First-principles data

crystal & space group & case & functional & remark & result & experimental value \\
\hline
ordered Sc$_{0.5}$Al$_{0.5}$N & P4/mmm, No. 123 & +2.4% equibiaxial strain in (001), other strain components zero & PET-MAD-S 1.6 (machine-learned potential) & - & strain energy 17.39 meV per atom; avg. in-plane stress (+ = tension) 10.90 GPa & - \\
zeta′-Au$_{5}$Sn & - & P = 10 GPa & PBEsol & - & calculated E$_{g}$ 0.0 eV & Au5Sn (R32) at ambient pressure: band gap = 0 eV (a metal, no gap) \\
BiCuIn & P6$_{3}$mc, No. 186 & - & PET-OMat-S (machine-learned potential) & - & G$_{VRH}$ 14.15 GPa; E$_{Hill}$ 38.86 GPa; stiffness matrix element C11 71.30 GPa; stiffness matrix element C12 44.85 GPa; stiffness matrix element C13 42.63 GPa; stiffness matrix element C33 60.23 GPa & - \\
AgAl$_{7}$La$_{2}$ & P4mm, No. 99 & - & PET-OMAD-S (machine-learned potential) & - & lowest zone-center optical phonon frequency (negative if imaginary) 58.45 1/cm & - \\
CaNbP & P4/nmm & - & PET-MAD-S 1.6 (machine-learned potential) & - & ΔH$_{f}$ -1.0 eV per atom & - \\
Au$_{2}$LaO$_{6}$Sc & P2/m, No. 10 & - & PBEsol & - & bulk modulus B 111 GPa & - \\
ordered ZrS$_{1.5}$Te$_{0.5}$ & P3m1, No. 156 & - & AM05+SOC & - & mean density of states in a window of roughly ±0.2 eV centred on E$_{F}$ 0.254 states/eV per atom & - \\
BaPdZn2Al & Imm2 & at 2 GPa & BEEF-vdW & - & mean density of states in a window of roughly ±0.2 eV centred on E$_{F}$ 0.553 states/eV per atom & - \\
ordered InAs$_{0.5}$P$_{0.25}$Sb$_{0.25}$ & I$\bar{4}$, No. 82 & - & PET-OMAD-S+D3(BJ) (machine-learned potential) & - & stiffness matrix element C44 33.23 GPa; polycrystalline Poisson's ratio ν (Hill average) 0.311; Vickers hardness predicted by an empirical model 3.706 GPa; polycrystalline longitudinal sound velocity 3.981 km/s; aggregate shear-wave velocity V$_{S}$ 2.086 km/s; Debye temperature (elastic) 228.6 K & - \\
Ca2Mn2Rh2As3P & C2 & - & optB86b-vdW & doubtful: it includes the strain energy of another functional's geometry & mixing enthalpy with respect to I$\bar{4}$m2 CaMnRhP$_{2}$ and I$\bar{4}$m2 CaMnRhAs$_{2}$ 1.271 meV per atom & - \\
Au$_{5}$Y & F$\bar{4}$3m, No. 216 & - & PBEsol & - & ΔH$_{f}$ -0.5 eV per atom & - \\
SSc$_{2}$ & I4/mmm, No. 139 & - & PBEsol & - & lowest zone-center optical phonon frequency (negative if imaginary) 132.7 1/cm & - \\